{"formula": "NaSrBiI2", "sg": "P4/nmm", "xc": "DFT-r2SCAN", "width of the clear window above the lowest plasmon [eV]": 0.62, "width of the hyperbolic range of photon energy [eV]": 1.85, "chroma C*": 51, "lightness L*": 58, "redness a*": 37, "yellowness b*": 35}
{"formula": "NaLi2Cu2S3", "sg": "P-3m1", "xc": "DFT-r2SCAN", "width of the clear window above the lowest plasmon [eV]": 1.87, "width of the hyperbolic range of photon energy [eV]": 1.53, "chroma C*": 18, "lightness L*": 32, "redness a*": 16, "yellowness b*": -7}